| Crystal | Symmetry | System | Functional | Remark | Result |
|---|---|---|---|---|---|
| zinc-blende BP | F-43m | C on B's site | r2SCAN | - | unpaired electrons (charge +1) 0.0; unpaired electrons (charge 0) 1; local moment on the C atom (charge 0, in its PAW sphere) 0.08 μB |
| ZrO2 | Pca21 | interstitial N | r2SCAN | the spin is unsure; a lower state may be missing | unpaired electrons (charge +3) 0.0; unpaired electrons (charge +1) 0.0; unpaired electrons (charge 0) 1; unpaired electrons (charge -1) 0.0; unpaired electrons (charge -3) 0.0; local moment on the N atom (charge 0, in its PAW sphere) 0.44 μB |
| cubic aluminium arsenide | - | Ca(Al) defect | r2SCAN | - | unpaired electrons (charge +1) 0.0; unpaired electrons (charge 0) 1; unpaired electrons (charge -1) 0.0 |
| MgO | Fm-3m | As on O's site | r2SCAN | the spin is unsure | unpaired electrons (charge +5) 0.0; unpaired electrons (charge +4) 1; unpaired electrons (charge +3) 0.0; unpaired electrons (charge +2) 3; unpaired electrons (charge +1) 2; unpaired electrons (charge 0) 1 |
| 2H-tungsten(IV) sulfide | P6_3/mmc, #194 | Sc(W) defect | r2SCAN+rVV10 | - | unpaired electrons (charge 0) 1; unpaired electrons (charge -1) 0.0; unpaired electrons (charge -2) 1; unpaired electrons (charge -3) 0.0; local moment on the Sc atom (charge 0, in its PAW sphere) 0.07 μB; local moment on the Sc atom (charge -2, in its PAW sphere) 0.07 μB |
| ScAl7N8 | Cm | C on N's site, an ordered alloy, on the 4b site with 3 Al + 1 Sc neighbours at a mean 1.91 Å | r2SCAN | the spin is unsure | unpaired electrons (charge +5) 0.0; unpaired electrons (charge +4) 1; unpaired electrons (charge +3) 0.0; unpaired electrons (charge 0) 1; unpaired electrons (charge -1) 0.0; local moment on the C atom (charge +4, in its PAW sphere) 0.33 μB |
| 3C-carborundum | - | K(i) defect | r2SCAN | the spin is unsure; a lower state may be missing | unpaired electrons (charge +1) 2; unpaired electrons (charge 0) 1; local moment on the K atom (charge +1, in its PAW sphere) 0.21 μB; local moment on the K atom (charge 0, in its PAW sphere) 0.19 μB |
| rhombohedral yttrium oxide fluoride | - | S(O) defect | r2SCAN | - | unpaired electrons (charge +6) 0.0; unpaired electrons (charge +4) 0.0; unpaired electrons (charge +2) 0.0; unpaired electrons (charge 0) 0.0; unpaired electrons (charge -1) 1; unpaired electrons (charge -2) 0.0 |
| InAl7N8 | Cm, #8 | Ti(i) defect, ordered alloy | r2SCAN | the spin is unsure; a lower state may be missing | unpaired electrons (charge +4) 0.0; unpaired electrons (charge +3) 1; unpaired electrons (charge +2) 2; unpaired electrons (charge +1) 3; local moment on the Ti atom (charge +3, in its PAW sphere) 0.80 μB; local moment on the Ti atom (charge +2, in its PAW sphere) 1.45 μB |
| diamond cubic elemental silicon | - | Zn(i) defect | r2SCAN | the spin is unsure; a lower state may be missing | unpaired electrons (charge +2) 0.0; unpaired electrons (charge +1) 1; unpaired electrons (charge 0) 0.0; local moment on the Zn atom (charge +1, in its PAW sphere) 0.16 μB |
| ferroelectric lithium metatantalate | - | B(Ta) defect | r2SCAN | - | unpaired electrons (charge +4) 0.0; unpaired electrons (charge +3) 1; unpaired electrons (charge +2) 0.0; unpaired electrons (charge -2) 0.0 |
| Al7BN8 | Cm, #8 | Sn(Al) defect, ordered alloy, Wyckoff position 4b, coordinated by 4 N at an average distance of 1.90 Å | r2SCAN | - | unpaired electrons (charge +1) 0.0; unpaired electrons (charge 0) 1; unpaired electrons (charge -1) 0.0; local moment on the Sn atom (charge 0, in its PAW sphere) 0.14 μB |
| diamond-cubic Ge | Fd-3m | interstitial C | r2SCAN | the spin is unsure; a lower state may be missing | unpaired electrons (charge +1) 1; unpaired electrons (charge 0) 0.0; unpaired electrons (charge -1) 1; local moment on the C atom (charge +1, in its PAW sphere) 0.38 μB; local moment on the C atom (charge -1, in its PAW sphere) 0.36 μB |
| lead zirconate titanate 50/50 | R3m, #160 | Al(Pb) defect, 3a site, CN = 9 (O), d_avg = 2.77 Å | r2SCAN | - | unpaired electrons (charge +1) 0.0; unpaired electrons (charge 0) 1 |
| A-type lanthanum sesquioxide | - | N(O) defect, Wyckoff 1a site, coordinated by 6 La and 6 O, mean neighbour distance 2.94 Å | r2SCAN | the spin is unsure | unpaired electrons (charge +3) 2; unpaired electrons (charge +2) 1; unpaired electrons (charge +1) 0.0; unpaired electrons (charge 0) 1; unpaired electrons (charge -1) 0.0 |
| Ta3N5 | Cmcm | interstitial Ti | r2SCAN | the spin is unsure; a lower state may be missing | unpaired electrons (charge +4) 0.0; unpaired electrons (charge +3) 1; unpaired electrons (charge +2) 2; unpaired electrons (charge +1) 1; unpaired electrons (charge 0) 0.0; local moment on the Ti atom (charge +3, in its PAW sphere) 0.65 μB |